Calculations on Ba2RhC2 (space group P-3m1) with r2SCAN meta-GGA yield a net spin moment of 0.00 μB per atom.

Calculations on Li3Hf2V3O10 (space group P-1) with r²SCAN+U yield a net spin moment of 0.00 μB per atom.

Calculations on orthorhombic As1 P1 Si1 Zn1 (space group I2_12_12_1, No. 24) with HSEsol yield a net spin moment of 0.00 μB per atom.

With r2SCAN meta-GGA, we obtain for trigonal Sr3ZnNb2O9 (strontium zinc niobate) (space group P-3m1, No. 164) a net spin moment of 0.00 μB per atom.

With r²SCAN+rVV10, we obtain for cubic GeO2 (germanium(IV) oxide) (space group Pa-3, No. 205) a net spin moment of 0.00 μB per atom.

With r²SCAN+rVV10, we obtain for monoclinic Ba2 Mg2 Sb3 (space group C2/m, No. 12) a net spin moment of 0.00 μB per atom.

With r2SCAN meta-GGA, we obtain for tetragonal B1 Si1 Ta4 (space group P4/mcc, No. 124) a net spin moment of 0.00 μB per atom.

With vdW-DF3-opt2, we obtain for Bi2SnSe4 (space group R-3m) a net spin moment of 0.00 μB per atom.